Simulation summary

amorphous Ta2O5 with 4.7 OH per nm², reaction O-H* + Hf(NEtMe)4 → O-Hf(NEtMe)3* + HNEtMe (first ligand exchange), 1.27 nm² cell by HSE06-D3(BJ)//r²SCAN+rVV10 (remark: one patch of a glass that a learned potential made) => theoretical thin-slab band gap including surface states before the reaction 4.80 eV, highest occupied level of the slab relative to the vacuum level before the reaction -7.41 eV, lowest unoccupied energy level of the starting slab with respect to vacuum -2.61 eV, theoretical E_gap (thin slab, incl. surface states, after reaction, any gas product removed) 2.24 eV, E_HOMO (slab, vs. vacuum, after reaction, any gas product removed) -5.28 eV, vacuum-referenced LUMO level of the slab after the step and desorption of any gaseous product -3.04 eV
clean AlN(11-20), reaction B(C2H5)3(g) → B(C2H5)2* + C2H5* (dissociative adsorption; B(C2H5)2 goes to the N atom and C2H5 to the Al atom) at two bonded surface atoms (bare Al and bare N), 1.07 nm² cell by r²SCAN+rVV10 (remark: its k-points omit Γ, so the gap may be too wide) => theoretical thin-slab band gap including surface states before the reaction 4.03 eV, theoretical band gap E_g of the thin slab with surface states at the transition-state geometry 3.70 eV, theoretical gap between the highest occupied and lowest unoccupied levels of the thin slab bearing the adsorbed products (surface states included) 3.39 eV
(101) surface of α-cristobalite SiO2 with 4.9 Q³ silanols per nm², reaction Mg-O-H* + SiH3(NiPr2) → Mg-O-SiH3* + HNiPr2 (next cycle's ligand exchange; following O-H* + MgCp2 → O-Mg(C5H5)* + CpH and then O-Mg(C5H5)* + H2O → O-Mg(OH)* + CpH; the grafted Mg is bonded to two O and one OH of the surface), lateral cell size 1.63 nm² by HSE06-D3(BJ)//r²SCAN+rVV10 (remark: the reference surface relaxed to a lower form; the starting fragment isn't quite the equation's; the surface rearranged as it relaxed) => theoretical thin-slab band gap including surface states before the reaction 6.38 eV, highest occupied level of the slab relative to the vacuum level before the reaction -7.51 eV, lowest unoccupied energy level of the starting slab with respect to vacuum -1.13 eV, theoretical E_gap (thin slab, incl. surface states, after reaction, any gas product removed) 6.50 eV, E_HOMO (slab, vs. vacuum, after reaction, any gas product removed) -7.75 eV, vacuum-referenced LUMO level of the slab after the step and desorption of any gaseous product -1.25 eV
(110) face of GaSb with no preadsorbed species, etch step *SbH2 + *SbH → *Sb + SbH3(g) (SbH3 forming from SbH2 and a neighbouring SbH; once the site has reacted with 3 HCl), 1.58 nm² slab model by HSE06-D3(BJ)//r²SCAN+rVV10 (remark: its k-points omit Γ, so the gap may be too wide; the path doesn't form the gaseous product) => theoretical energy gap E_g of the thin slab with its surface states at the transition state 0.75 eV
biaxially strained H-passivated Si(001)-2×1 (ε = −3.0%), neutral N atom on Si's site, lateral cell size 2.22 nm² by HSE06-D3(BJ)//r²SCAN+rVV10 (remark: includes a rearrangement of the surface; its k-points omit Γ, so the gap may be too wide) => theoretical gap of the thin slab with its surface states (with N in the ninth atomic layer) 1.09 eV, highest occupied level of the slab (with N in the ninth atomic layer, relative to vacuum) -4.88 eV, lowest unoccupied level of the slab (with N in the ninth atomic layer, relative to vacuum) -3.79 eV
Ge(100)(2×1) with two Br atoms per dimer (one on each Ge), etch step F2(g) → 2 F (near the surface, with no covalent bond to it), with none of the surface's bonds parted (the first reaction of F2 near the Ge-Ge dimer bond of (*Ge)2(*GeBr)GeBr), 1.28 nm² slab model by r²SCAN+rVV10 (remark: its k-points omit Γ, so the gap may be too wide) => theoretical band gap of the thin slab before the reaction step, including surface states 1.26 eV
hydroxylated m-ZrO2(-111) slab carrying 2.3 terminal OH, 2.3 bridging OH and 2.3 H2O per square nanometre, reaction O-H* + TiCl4 → O-TiCl3* + HCl (first ligand exchange), lateral cell size 1.33 nm² by HSE06-D3(BJ)//r²SCAN+rVV10 => theoretical thin-slab band gap including surface states before the reaction 5.58 eV, highest occupied level of the slab relative to the vacuum level before the reaction -7.37 eV, lowest unoccupied energy level of the starting slab with respect to vacuum -1.79 eV
H-covered 4H-SiC(0001) with one adatom bound to each topmost Si, etch step (*C)SiF3 + HF(g) → *CH + SiF4(g) (HF breaking the last Si-C back bond; once the site has reacted with 2 HF), 0.98 nm² slab model by HSE06-D3(BJ)//r²SCAN+rVV10 (remark: on the hexagonally stacked one of this polytype's two terraces) => theoretical band gap of the thin slab before the reaction step, including surface states 3.42 eV, highest occupied level of the slab relative to the vacuum level before reaction -6.87 eV, pre-reaction lowest unoccupied energy level of the slab with respect to vacuum -3.46 eV
hydroxylated monoclinic HfO2(001) surface bearing 7.6 bridging OH per nm², reaction O-H* + (O)2GaMe* → (O)3Ga* + CH4 (later ligand exchange; following O-H* + GaMe3 → O-GaMe2* + CH4 and then O-H* + O-GaMe2* → (O)2GaMe* + CH4; the grafted Ga is bonded to three O of the surface), lateral cell size 1.06 nm² by r²SCAN+rVV10 => theoretical thin-slab band gap including surface states before the reaction 4.71 eV, theoretical band gap E_g of the thin slab with surface states at the transition-state geometry 4.17 eV
pristine rutile GeO2(110), etch step *Ge + *OH + HCl(g) → *Ge-Cl + H2O(g) (HCl turning OH into H2O; once the site has reacted with 1 HCl), 1.07 nm² slab model by HSE06-D3(BJ)//r²SCAN+rVV10 (remark: sensitive to the slab's thickness) => theoretical band gap of the thin slab before the reaction step, including surface states 3.54 eV, highest occupied level of the slab relative to the vacuum level before reaction -9.05 eV, pre-reaction lowest unoccupied energy level of the slab with respect to vacuum -5.51 eV, theoretical energy gap E_g of the thin slab with its surface states at the transition state 3.57 eV, theoretical gap between the highest occupied and lowest unoccupied levels of the thin slab, surface states included, after the step and loss of any gaseous product 3.26 eV, highest occupied eigenvalue of the reacted slab, referenced to the vacuum level, with no gas-phase products present -9.29 eV
amorphous Si3N4 with 4.3 F and 4.3 NH per nm², etch step (*N)2SiF2 + ClF3(g) → (*N)SiF3 + *N(ClF2) (ClF3 breaking the Si-N back bond; once the site has reacted with 1 HF), at the Si that starts bonded to F at 1.58, F at 1.58, N at 1.72 and N at 1.74 Å, whose 1.72 Å bond breaks, 1.16 nm² cell by HSE06-D3(BJ)//r²SCAN+rVV10 (remark: its electronic state is in doubt; one patch of a glass that a learned potential made; one site of one small amorphous model; the surface is metastable, as it has a lower form) => theoretical energy gap E_g of the thin slab with its surface states at the transition state 0.43 eV
hydroxylated MgO (111) at a bridging-OH coverage of 13.1 per square nanometre, etch step *Mg + *OH + HCl(g) + H2O(g) → *Mg-Cl + H2O(g) + H2O(g) (HCl turning OH into H2O, with H2O as the proton's relay), 0.91 nm² slab model by r²SCAN+rVV10 => theoretical band gap of the thin slab before the reaction step, including surface states 3.22 eV, theoretical gap between the highest occupied and lowest unoccupied levels of the thin slab, surface states included, after the step and loss of any gaseous product 3.27 eV
bare anatase TiO2(101), reaction H2O → OH* + H* (dissociative adsorption), 1.16 nm² cell by HSE06-D3(BJ)//r²SCAN+rVV10 => theoretical thin-slab band gap including surface states before the reaction 4.04 eV, highest occupied level of the slab relative to the vacuum level before the reaction -8.58 eV, lowest unoccupied energy level of the starting slab with respect to vacuum -4.55 eV, theoretical band gap E_g of the thin slab with surface states at the transition-state geometry 3.97 eV, theoretical gap between the highest occupied and lowest unoccupied levels of the thin slab bearing the adsorbed products (surface states included) 4.03 eV
diamond(111) bearing one H atom on each of its top C atoms, etch step (*C)3CH + NF2(g) → (*C)3C• + NHF2(g) (NF2• taking H), 0.88 nm² slab model by HSE06-D3(BJ)//r²SCAN+rVV10 (remark: its k-points omit Γ, so the gap may be too wide) => theoretical band gap of the thin slab before the reaction step, including surface states 3.75 eV, highest occupied level of the slab relative to the vacuum level before reaction -4.41 eV, pre-reaction lowest unoccupied energy level of the slab with respect to vacuum -0.66 eV, theoretical energy gap E_g of the thin slab with its surface states at the transition state 1.85 eV, theoretical gap between the highest occupied and lowest unoccupied levels of the thin slab, surface states included, after the step and loss of any gaseous product 3.02 eV, highest occupied eigenvalue of the reacted slab, referenced to the vacuum level, with no gas-phase products present -4.52 eV
Cl-terminated Si0.5Ge0.5(100)-(2×1) with one Cl per dimer atom, etch step Cl2(g) → Cl (held as an anion, near the surface but with no covalent bond to it) + Cl (on a further Ge and a further Si), with the surface's Ge-Si parted (the first reaction of Cl2 near the Si-Ge back bond of (*Ge)2(*GeCl)SiCl), near the site: one Ge that starts bonded to Si at 2.38, Ge at 2.44, Ge at 2.44 and Ge at 2.45 Å, 1.22 nm² cell by HSE06-D3(BJ)//r²SCAN+rVV10 (remark: its k-points omit Γ, so the gap may be too wide; one random arrangement of the alloy) => theoretical band gap of the thin slab before the reaction step, including surface states 1.89 eV, highest occupied level of the slab relative to the vacuum level before reaction -6.60 eV, pre-reaction lowest unoccupied energy level of the slab with respect to vacuum -4.71 eV, theoretical energy gap E_g of the thin slab with its surface states at the transition state 1.71 eV, theoretical gap between the highest occupied and lowest unoccupied levels of the thin slab with adsorbed products, including surface states 1.53 eV
amorphous Si2N2O surface with 1.7 NH2/nm², 3.4 OH/nm² and 3.4 NH/nm², etch step (*O)Si(OH)3 + H2O(g) → *OH + Si(OH)4(g) (H2O breaking the last Si-O back bond; once the site has reacted with 2 H2O), Si site, reactant r(Si-O) = 1.62, 1.62, 1.63, 1.63 Å, rupture of the 1.62 Å bond, A_cell = 1.18 nm² by HSE06-D3(BJ)//r²SCAN+rVV10 (remark: one patch of a glass that a learned potential made; one site of one small amorphous model; the surface is metastable, as it has a lower form) => theoretical band gap of the thin slab before the reaction step, including surface states 5.28 eV, highest occupied level of the slab relative to the vacuum level before reaction -6.52 eV, pre-reaction lowest unoccupied energy level of the slab with respect to vacuum -1.23 eV